Computed values

BLYP+D3 predicts that Cd on the In site (next to 1 In and 3 Se) in hexagonal In2SeS (P63mc) (on 1 of 16 sublattice sites) (remark: doubtful) has a net spin moment of the cell of 0.000 μB and a largest spin moment on one atom of 0.000 μB. r²SCAN predicts that a neutral Al vacancy (site 2 of 2) in Al5GaN6 (P31m) (36-atom cell) has a net spin moment of the cell of 3 μB and a largest spin moment on one atom of 0.474 μB. LAK predicts that In on the Si site in 3C-SiC (F-43m) (on 1 of 16 sublattice sites) (remark: doubtful) has a net spin moment of the cell of 0.344 μB and a largest spin moment on one atom of 0.030 μB. PBE gives a neutral H interstitial in Hf3ZrO8 (I-42m) (24-atom cell) (remark: doubtful) a net spin moment of the cell of 0.276 μB and a largest spin moment on one atom of 0.025 μB. rVV10 gives Ag on the Ge site in alpha-PbO2-type GeO2 (Pbcn) (dopant: Ag, 12.5%) a net spin moment of the cell of 0.999 μB and a largest spin moment on one atom of 0.346 μB. PBEsol predicts that a neutral vacancy on the P sublattice (site 3 of 3) in monoclinic B6P5N (Cm) (36-atom supercell) (remark: doubtful: the moment doesn't fit the electron count, so bands are partly filled on this k-mesh) has a net spin moment of the cell of 0.884 μB and a largest spin moment on one atom of 0.088 μB. HSE06 gives Al substituting for Si (site 1 of 4) in GeSi2N4 (Pm) (1 in 8) (remark: doubtful) a net spin moment of the cell of 1 μB. PBEsol+D3(BJ) gives a neutral vacancy on the N sublattice (site 3 of 8) in monoclinic Sn2Si3GeN8 (Pm) (28-atom supercell) (remark: doubtful) a net spin moment of the cell of 0.500 μB and a largest spin moment on one atom of 0.258 μB. PBE gives Bi on the Sr site (site 2 of 2) in tetragonal Sr3HfTi2O9 (P4/mmm) (on 1 of 6 sublattice sites) (remark: doubtful: the moment doesn't fit the electron count, so bands are partly filled on this k-mesh) a net spin moment of the cell of 0.682 μB and a largest spin moment on one atom of 0.151 μB. r²SCAN predicts that Cl on the S site (site 1 of 3) in monoclinic Cd4ZnS3Se2 (Cm) (on 1 of 9 sublattice sites) (remark: doubtful: the moment doesn't fit the electron count, so bands are partly filled on this k-mesh) has a net spin moment of the cell of 0.553 μB and a largest spin moment on one atom of 0.022 μB. PBE predicts that a neutral vacancy on the P sublattice (site 4 of 5) in monoclinic AlB4P5 (Cm) (30-atom supercell) has a net spin moment of the cell of 1 μB and a largest spin moment on one atom of 0.069 μB. PBEsol predicts that N substituting for O (3-fold site) in ZnWO4 (P2/c) (12.5% N) has a net spin moment of the cell of 1 μB and a largest spin moment on one atom of 0.534 μB. PBE predicts that neutral antisite Ga on the P sublattice (site 2 of 6) in triclinic InGa4AlP6 (P1) (24-atom supercell) has a net spin moment of the cell of 0.000 μB and a largest spin moment on one atom of 0.000 μB. rev-vdW-DF2 predicts that neutral antisite Te on the Ge sublattice in trigonal Sc2Ge2Te5 (P-3m1) (36-atom supercell) (remark: doubtful: the moment doesn't fit the electron count, so bands are partly filled on this k-mesh) has a net spin moment of the cell of 1.744 μB and a largest spin moment on one atom of 0.378 μB. PBEsol predicts that a neutral vacancy on the Ga sublattice (site 2 of 2) in monoclinic GaAl2N3 (Cm) (36-atom supercell) has a net spin moment of the cell of 3 μB and a largest spin moment on one atom of 0.226 μB. r²SCAN predicts that Sr on the Rb site in cubic perovskite RbMgF3 (dopant: Sr, 25%) (remark: doubtful) has a net spin moment of the cell of 0.340 μB and a largest spin moment on one atom of 0.010 μB. rev-vdW-DF2 predicts that As substituting for Se (next to 3 Sb) in a sheet of GeSb2Se4 (under +2.4% of biaxial strain in its plane, 25% As) (remark: doubtful) has a net spin moment of the cell of 0.208 μB and a largest spin moment on one atom of 0.042 μB. PBEsol gives a neutral vacancy on the Zn sublattice in rhombohedral Mg3Zn2O5 (R-3m) (40-atom supercell) a net spin moment of the cell of 1.942 μB and a largest spin moment on one atom of 0.192 μB. PBE0 predicts that C on the N site (site 2 of 6) in trigonal Y3Sc2AlN6 (P3m1) (dopant: C, 5.56%) (remark: doubtful: the moment doesn't fit the electron count, so bands are partly filled on this k-mesh) has a net spin moment of the cell of 0.553 μB and a largest spin moment on one atom of 0.199 μB. PBE predicts that a neutral Ga interstitial in GaAlN2 (P3m1) (36-atom cell) has a net spin moment of the cell of 1 μB and a largest spin moment on one atom of 0.183 μB. r²SCAN predicts that Hg on the Ga site (site 1 of 3) in orthorhombic In2Ga5P7 (Imm2) (dopant: Hg, 10%) (remark: doubtful) has a net spin moment of the cell of 0.407 μB and a largest spin moment on one atom of 0.047 μB. PBE+D3(BJ) gives C substituting for N (site 4 of 4) in In3Al2GaN6 (Cm) (1 in 24) a net spin moment of the cell of 0.994 μB and a largest spin moment on one atom of 0.410 μB. r²SCAN predicts that Au on the Pb site in tetragonal Ca3PbF8 (P4/mmm) (on 1 of 4 sublattice sites) has a net spin moment of the cell of 1 μB and a largest spin moment on one atom of 0.632 μB. r²SCAN gives a neutral vacancy on the P sublattice in cubic AlP (Pa-3) (32-atom supercell) a net spin moment of the cell of 0.999 μB and a largest spin moment on one atom of 0.058 μB. PBE+D4 gives a neutral Se-on-Bi antisite (site 3 of 3) in nevskite (BiSe) (P-3m1) (36-atom cell) (remark: doubtful) a net spin moment of the cell of 0.000 μB and a largest spin moment on one atom of 0.000 μB. r²SCAN gives neutral antisite P on the Al sublattice (next to 1 As and 3 P) in orthorhombic GaAl5AsP5 (Pmm2) (24-atom supercell) (remark: doubtful) a net spin moment of the cell of 0.078 μB. PBE predicts that N on the O site (site 2 of 3) in beta-MgSO4 (dopant: N, 6.25%) has a net spin moment of the cell of 1 μB and a largest spin moment on one atom of 0.435 μB. PBEsol predicts that Sn on the Sc site in rhombohedral GaScAl2O6 (R3) (on 1 of 4 sublattice sites) has a net spin moment of the cell of 0.925 μB and a largest spin moment on one atom of 0.319 μB. PBE+U gives Cd on the Y site in tetragonal YVO4 (I41/amd) (dopant: Cd, 16.7%) (remark: doubtful: the moment doesn't fit the electron count, so bands are partly filled on this k-mesh) a net spin moment of the cell of 0.804 μB and a largest spin moment on one atom of 0.065 μB. LDA gives a neutral Te vacancy (next to 3 Mo) in MoWS2Te2 (P3m1) (24-atom cell) a net spin moment of the cell of 0.006 μB and a largest spin moment on one atom of 0.002 μB. r²SCAN gives Te on the I site in orthorhombic KIF4 (Fmmm) (on 1 of 4 sublattice sites) a net spin moment of the cell of 1 μB and a largest spin moment on one atom of 0.491 μB. PBE0 gives neutral antisite As on the Ga sublattice in cubic GaAs (54-atom supercell) a net spin moment of the cell of 0.000 μB and a largest spin moment on one atom of 0.000 μB.